Crystal & System & Method & Remark & Result \\
\hline
gaseous TeHF & name: fluorohydridotellurium & r2SCAN-D4//ωB97X-D3(BJ) & not checked against measurements & vertical IP 9.09 eV; ionization energy (adiabatic) 9.06 eV; VEA 0.67 eV; anion VDE 2.11 eV \\
gaseous MoOClI & name: chloroiodooxomolybdenum & CCSD(T)//ωB97X-D3(BJ) & not checked against measurements & vertical IP 8.93 eV; ionization energy (adiabatic) 8.83 eV; adiabatic electron affinity (AEA) 2.26 eV \\
gaseous CClBr2 & name: dibromochloromethyl radical & ωB97M-V//ωB97X-D3(BJ) & not checked against measurements & vertical IP 8.21 eV; VEA 1.00 eV; adiabatic electron affinity (AEA) 2.20 eV; anion VDE 3.25 eV \\
gaseous WBr5 & name: tungsten pentabromide & ωB97M-V//ωB97X-D3(BJ) & not checked against measurements; unsure, as CCSD(T) disagrees & vertical IP 8.65 eV \\
gaseous IrCl(PF3)2 & name: chlorobis(trifluorophosphine)iridium & B2GP-PLYP-D3(BJ)//ωB97X-D3(BJ) & not checked against measurements & vertical IP 9.56 eV; ionization energy (adiabatic) 9.19 eV; VEA 1.68 eV; adiabatic electron affinity (AEA) 2.35 eV; anion VDE 3.07 eV \\
gaseous GaFI & name: fluoroiodogallium & B2GP-PLYP-D3(BJ)//ωB97X-D3(BJ) & not checked against measurements & vertical IP 8.97 eV; ionization energy (adiabatic) 8.06 eV; adiabatic electron affinity (AEA) 3.01 eV \\
gaseous SiH3 & name: silyl radical & r2SCAN-D4//ωB97X-D3(BJ) & not checked against measurements & vertical IP 9.08 eV; VEA 0.80 eV; anion VDE 1.72 eV \\
gaseous RhH(OAc)2 & name: bis(acetato)hydridorhodium & ωB97M-V//ωB97X-D3(BJ) & not checked against measurements & vertical IP 9.28 eV; ionization energy (adiabatic) 8.98 eV; VEA 0.02 eV; adiabatic electron affinity (AEA) 1.64 eV; anion VDE 3.53 eV \\
gaseous CoHF & name: fluorohydridocobalt & CCSD(T)//ωB97X-D3(BJ) & not checked against measurements & vertical IP 11.21 eV; ionization energy (adiabatic) 10.41 eV; VEA 1.57 eV; adiabatic electron affinity (AEA) 1.58 eV; anion VDE 1.66 eV \\
gaseous W(O)Me & name: methyloxotungsten & ωB97M-V//ωB97X-D3(BJ) & not checked against measurements & vertical IP 8.05 eV; ionization energy (adiabatic) 7.57 eV; VEA 1.36 eV; adiabatic electron affinity (AEA) 1.40 eV; anion VDE 1.42 eV \\
gaseous SiHBr3 & name: tribromosilane & PBE0-D3(BJ)//ωB97X-D3(BJ) & - & vertical IP 10.37 eV; ionization energy (adiabatic) 10.15 eV \\
gaseous AuF3 & name: gold trifluoride & CCSD(T)//ωB97X-D3(BJ) & not checked against measurements & vertical IP 12.81 eV; ionization energy (adiabatic) 12.69 eV; VEA 4.00 eV; adiabatic electron affinity (AEA) 4.41 eV; anion VDE 4.92 eV \\